Calculated properties

formula; space group; method; G-modulus [GPa]; Young's modulus (Y) [GPa]; experiment
rhombohedral BaTiO₃; R3m; r2SCAN+rVV10; 55; 143; "BaTiO3 (P4mm): Young's modulus = 118 GPa (298 K, commercial ceramic); BaTiO3 (tetragonal, P4mm): shear modulus = 67 GPa (polycrystal, 293 K)"
Mg3Pd5Cu; I4mm; DFT (r2SCAN); 47; 124; -
LiAl₆Si; R3̄m; r2SCAN+rVV10; 33; 83; -
La₂Si₂As₂P₃H; P2₁; DFT (r2SCAN); 40; 99; -
Cu₂Ti₂SnO₈; C2/m; r2SCAN+U; 57; 146; -
Hg(IO₃)₂; P3; r2SCAN+rVV10; 18; 46; -
ordered RuGe₀.₄₃₇₅Si₀.₅₆₂₅; R3; DFT (r2SCAN); 102; 262; -
CdAlSbTe; Pmn2₁; r2SCAN+rVV10; 21; 56; -
Zr₆SiB₁₁; P6̄2m; DFT (r2SCAN); 198; 462; -
Nb₂O₃F₃; Cm; r2SCAN+rVV10; 22; 50; -
CdMn₇In₁₆O₃₂; C2; r2SCAN+U; 48; 131; -
Ti₄O₅; I4/m; r2SCAN+U; 100; 253; -